formula  symmetry  case  method  result
SrLu2O4  Pnma  at 600 K  r2SCAN  lattice heat conductivity 3.1 W/m·K; κ_lat without phonon-isotope scattering 3.1 W/m·K; phonon thermal conductivity for a grain size of 100 nm 2.5 W/m·K; lattice thermal diffusivity αL 1.1 mm²/s; CV/V 2.84 MJ/(m³ K); heat-capacity-weighted mean anharmonic linewidth relative to frequency (%) 5.0
LaTeF  P6₃/mmc, no. 194  free holes  HSE06+SOC  peak τ-scaled power factor σS²/τ at room temperature 4.1 ×10¹⁰ W/(m K² s); peak τ-scaled power factor σS²/τ at 600 K 15 ×10¹⁰ W/(m K² s); peak τ-scaled power factor σS²/τ at 900 K 29 ×10¹⁰ W/(m K² s)
HfP₂O₆F₂  P-3m1, no. 164  -  r2SCAN+rVV10  constant-volume specific heat capacity at 298 K 0.484 J/g·K
calcium tantalum aluminum silicate (Ca₃Al₃TaSi₂O₁₄)  P321, no. 150  -  r2SCAN  average volume per atom 12 Å^3/atom